r2SCAN meta-GGA gives PtRhV6 (space group Pm-3) a DOS at EF with SOC of 1.02 per eV per atom and a cohesion energy calculated with SO coupling of 5.21 eV/atom.

r2SCAN meta-GGA gives SnAu2Lu2 (space group P42/mnm) a DOS at EF with SOC of 0.26 per eV per atom.

r2SCAN meta-GGA predicts that Th5LaS6 (space group C2/m) has a DOS at EF with SOC of 0.58 per eV per atom.

r2SCAN meta-GGA predicts that Mo6VTa (space group Cmmm) has a DOS at EF with SOC of 0.44 per eV per atom.

r2SCAN meta-GGA gives ZnAu5Pd4 (space group P4/mmm) a DOS at EF with SOC of 0.44 per eV per atom.

r2SCAN meta-GGA gives AlAu8Ti2 (space group Immm) a DOS at EF with SOC of 0.49 per eV per atom.

r2SCAN+rVV10 predicts that RbPaS2 (space group R-3m) has a DOS at EF with SOC of 0.70 per eV per atom.

r2SCAN meta-GGA predicts that Ga6Fe2Hf3 (space group Pmmn) has a DOS at EF with SOC of 0.36 per eV per atom.

r2SCAN meta-GGA predicts that AuAg2PdBa8 (space group P2/m) has a DOS at EF with SOC of 0.84 per eV per atom.

r2SCAN meta-GGA predicts that VTi3C2Sb2 (space group P3m1) has a DOS at EF with SOC of 0.43 per eV per atom.

r2SCAN meta-GGA gives AcCe3La4N8 (space group R-3m) a DOS at EF with SOC of 0.59 per eV per atom.

r2SCAN meta-GGA gives ZnBa2SbO6 (space group Fm-3m) a DOS at EF with SOC of 0.66 per eV per atom.

r2SCAN meta-GGA predicts that Ga4Ir3Rh (space group P4/mmm) has a DOS at EF with SOC of 0.34 per eV per atom.

r2SCAN meta-GGA gives InAu6Ca2 (space group P-3m1) a DOS at EF with SOC of 0.30 per eV per atom.

r2SCAN meta-GGA predicts that IrZn6 (space group Cmmm) has a DOS at EF with SOC of 0.29 per eV per atom and a cohesion energy calculated with SO coupling of 2.36 eV/atom.

r2SCAN meta-GGA gives Ir3RhLa2Ge4 (space group P-4m2) a DOS at EF with SOC of 0.50 per eV per atom.

r2SCAN meta-GGA predicts that La5Pt4AuAl15 (space group I4mm) has a DOS at EF with SOC of 0.43 per eV per atom.

r2SCAN meta-GGA gives Au4La2Ge3Sb (space group P-4m2) a DOS at EF with SOC of 0.43 per eV per atom.

r2SCAN meta-GGA predicts that SnCuNi6 (space group P-6m2) has a DOS at EF with SOC of 1.00 per eV per atom.

r2SCAN meta-GGA gives CuIrZr4 (space group P4/mmm) a DOS at EF with SOC of 0.60 per eV per atom and a cohesion energy calculated with SO coupling of 5.81 eV/atom.

r2SCAN meta-GGA gives Pd2PtP (space group Pnma) a DOS at EF with SOC of 0.36 per eV per atom.

r2SCAN meta-GGA gives YAu2In (space group P63/mmc) a DOS at EF with SOC of 0.46 per eV per atom.

r2SCAN meta-GGA gives SnRu5Mg2Si2 (space group P4/mbm) a DOS at EF with SOC of 0.62 per eV per atom.

r2SCAN+rVV10 predicts that PaOBrCl (space group R3m) has a DOS at EF with SOC of 0.15 per eV per atom.

r2SCAN meta-GGA gives SnYLa (space group I4/mmm) a DOS at EF with SOC of 0.56 per eV per atom.

r2SCAN meta-GGA predicts that Pt8Fe2V (space group C2/m) has a DOS at EF with SOC of 0.77 per eV per atom and a cohesion energy calculated with SO coupling of 5.33 eV/atom.

r2SCAN+rVV10 predicts that Bi5La8Sb (space group I-4) has a DOS at EF with SOC of 0.80 per eV per atom.

r2SCAN meta-GGA predicts that TiHfSb (space group Pnma) has a DOS at EF with SOC of 0.54 per eV per atom.

r2SCAN meta-GGA predicts that HfTiCu3 (space group P4/nmm) has a DOS at EF with SOC of 0.29 per eV per atom and a cohesion energy calculated with SO coupling of 4.60 eV/atom.

r2SCAN meta-GGA gives Ni6Ge2Sb (space group P-62m) a DOS at EF with SOC of 0.32 per eV per atom.

r2SCAN+rVV10 predicts that Bi3La3Ca2 (space group P63/mcm) has a DOS at EF with SOC of 0.39 per eV per atom.

r2SCAN meta-GGA gives CuPt3O6 (space group Cmmm) a DOS at EF with SOC of 0.16 per eV per atom and a cohesion energy calculated with SO coupling of 4.30 eV/atom.